Computed values

Crystal; Symmetry; Case; Functional; Theoretical Eg^dir [eV]
InAl4P3As2; Imm2; (100) facet, 4.0 Å film; DFT (LDA); 1.845